1. Nb-Mo compound NbMo<sub>7</sub> [Fm-3m]: r2SCAN meta-GGA signed spin polarisation of the current (majority +, minority −) 0.00 %, minimum plasma energy ħω_p over all directions 6.87 eV, highest Drude plasma frequency along any direction 6.87 eV, ρλ 5.6 10⁻¹⁶ Ω m², ρ × λ (best axis) 5.6 10⁻¹⁶ Ω m², ρ<sub>0λ</sub> along the worst transport axis 5.6 10⁻¹⁶ Ω m²
2. Sc3TiN4 [Cmmm]: r2SCAN meta-GGA signed spin polarisation of the current (majority +, minority −) 0.00 %, minimum plasma energy ħω_p over all directions 4.63 eV, highest Drude plasma frequency along any direction 4.77 eV, ρλ 16.1 10⁻¹⁶ Ω m², ρ × λ (best axis) 15.6 10⁻¹⁶ Ω m², ρ<sub>0λ</sub> along the worst transport axis 16.9 10⁻¹⁶ Ω m²
3. Sc<sub>2</sub>SbS [R-3m]: r2SCAN meta-GGA signed spin polarisation of the current (majority +, minority −) 0.00 %, minimum plasma energy ħω_p over all directions 3.04 eV, highest Drude plasma frequency along any direction 4.23 eV, ρλ 17.2 10⁻¹⁶ Ω m², ρ × λ (best axis) 14.5 10⁻¹⁶ Ω m², ρ<sub>0λ</sub> along the worst transport axis 27.1 10⁻¹⁶ Ω m²
4. Nb<sub>4</sub>SiSb<sub>2</sub> [I4/mcm]: r2SCAN+rVV10 signed spin polarisation of the current (majority +, minority −) 0.00 %, rms electron velocity at the Fermi level 3.41 10⁵ m/s, minimum plasma energy ħω_p over all directions 2.69 eV, ρλ 18.9 10⁻¹⁶ Ω m², ρ × λ (best axis) 14.3 10⁻¹⁶ Ω m², ρ<sub>0λ</sub> along the worst transport axis 22.6 10⁻¹⁶ Ω m²
5. Mg2Ni2Ga [C2/c]: r2SCAN meta-GGA signed spin polarisation of the current (majority +, minority −) 0.00 %, minimum plasma energy ħω_p over all directions 3.02 eV, highest Drude plasma frequency along any direction 5.23 eV, ρλ 18.7 10⁻¹⁶ Ω m², ρ × λ (best axis) 11.6 10⁻¹⁶ Ω m², ρ<sub>0λ</sub> along the worst transport axis 27.1 10⁻¹⁶ Ω m²
6. Ta4SeS [P4mm]: r2SCAN+rVV10 signed spin polarisation of the current (majority +, minority −) 0.00 %, rms electron velocity at the Fermi level 2.79 10⁵ m/s, minimum plasma energy ħω_p over all directions 2.03 eV, ρλ 22.3 10⁻¹⁶ Ω m², ρ × λ (best axis) 18.4 10⁻¹⁶ Ω m², ρ<sub>0λ</sub> along the worst transport axis 38.3 10⁻¹⁶ Ω m²
7. Chevrel phase LiMo<sub>6</sub>Se<sub>8</sub> [R-3]: r2SCAN meta-GGA signed spin polarisation of the current (majority +, minority −) 14 %, minimum plasma energy ħω_p over all directions 1.16 eV, highest Drude plasma frequency along any direction 1.39 eV, ρλ 49.2 10⁻¹⁶ Ω m², ρ × λ (best axis) 47.2 10⁻¹⁶ Ω m², ρ<sub>0λ</sub> along the worst transport axis 53.8 10⁻¹⁶ Ω m²
8. MgPd2Si [Pnma]: r2SCAN+rVV10 signed spin polarisation of the current (majority +, minority −) 0.00 %, rms electron velocity at the Fermi level 5.30 10⁵ m/s, minimum plasma energy ħω_p over all directions 4.08 eV, ρλ 15.9 10⁻¹⁶ Ω m², ρ × λ (best axis) 14.9 10⁻¹⁶ Ω m², ρ<sub>0λ</sub> along the worst transport axis 16.5 10⁻¹⁶ Ω m²
9. calcium indium oxide (CaIn<sub>5</sub>O<sub>8</sub>) [F-43m]: r2SCAN meta-GGA signed spin polarisation of the current (majority +, minority −) 0.00 %, minimum plasma energy ħω_p over all directions 2.66 eV, highest Drude plasma frequency along any direction 2.66 eV, ρλ 46.0 10⁻¹⁶ Ω m², ρ × λ (best axis) 46.0 10⁻¹⁶ Ω m², ρ<sub>0λ</sub> along the worst transport axis 46.0 10⁻¹⁶ Ω m²
10. Tl2Sb3Te6 [R-3m]: r2SCAN+rVV10 signed spin polarisation of the current (majority +, minority −) 0.00 %, rms electron velocity at the Fermi level 3.63 10⁵ m/s, minimum plasma energy ħω_p over all directions 2.04 eV, ρλ 35.7 10⁻¹⁶ Ω m², ρ × λ (best axis) 32.0 10⁻¹⁶ Ω m², ρ<sub>0λ</sub> along the worst transport axis 46.2 10⁻¹⁶ Ω m²
11. Sc-Tl-Bi compound Sc<sub>5</sub>Tl<sub>2</sub>Bi<sub>2</sub> [Cmce]: r2SCAN+rVV10 signed spin polarisation of the current (majority +, minority −) 91 %, rms electron velocity at the Fermi level 1.38 10⁵ m/s, minimum plasma energy ħω_p over all directions 0.76 eV, ρλ 72.0 10⁻¹⁶ Ω m², ρ × λ (best axis) 55.3 10⁻¹⁶ Ω m², ρ<sub>0λ</sub> along the worst transport axis 110.6 10⁻¹⁶ Ω m²
12. Zr<sub>2</sub>AsS [R3m]: r2SCAN meta-GGA signed spin polarisation of the current (majority +, minority −) 0.00 %, minimum plasma energy ħω_p over all directions 3.06 eV, highest Drude plasma frequency along any direction 4.40 eV, ρλ 15.8 10⁻¹⁶ Ω m², ρ × λ (best axis) 10.5 10⁻¹⁶ Ω m², ρ<sub>0λ</sub> along the worst transport axis 21.2 10⁻¹⁶ Ω m²
13. ZrHSe [P-6m2]: r2SCAN+rVV10 signed spin polarisation of the current (majority +, minority −) 0.00 %, rms electron velocity at the Fermi level 5.73 10⁵ m/s, minimum plasma energy ħω_p over all directions 5.58 eV, ρλ 8.6 10⁻¹⁶ Ω m², ρ × λ (best axis) 8.0 10⁻¹⁶ Ω m², ρ<sub>0λ</sub> along the worst transport axis 8.9 10⁻¹⁶ Ω m²
14. indium telluride (In<sub>5</sub>Te<sub>6</sub>) [C2/m]: r2SCAN+rVV10 signed spin polarisation of the current (majority +, minority −) 0.00 %, rms electron velocity at the Fermi level 8.67 10⁵ m/s, minimum plasma energy ħω_p over all directions 3.84 eV, ρλ 28.0 10⁻¹⁶ Ω m², ρ × λ (best axis) 24.6 10⁻¹⁶ Ω m², ρ<sub>0λ</sub> along the worst transport axis 30.5 10⁻¹⁶ Ω m²
15. tantalum telluride (TaTe<sub>3</sub>) [Cmcm]: r2SCAN+rVV10 signed spin polarisation of the current (majority +, minority −) 0.00 %, rms electron velocity at the Fermi level 4.90 10⁵ m/s, minimum plasma energy ħω_p over all directions 1.42 eV, ρλ 25.0 10⁻¹⁶ Ω m², ρ × λ (best axis) 12.9 10⁻¹⁶ Ω m², ρ<sub>0λ</sub> along the worst transport axis 110.3 10⁻¹⁶ Ω m²
16. tantalum silicide (TaSi<sub>2</sub>) [I4/mmm]: r2SCAN meta-GGA signed spin polarisation of the current (majority +, minority −) 0.00 %, minimum plasma energy ħω_p over all directions 5.10 eV, highest Drude plasma frequency along any direction 6.24 eV, ρλ 12.8 10⁻¹⁶ Ω m², ρ × λ (best axis) 11.7 10⁻¹⁶ Ω m², ρ<sub>0λ</sub> along the worst transport axis 15.6 10⁻¹⁶ Ω m²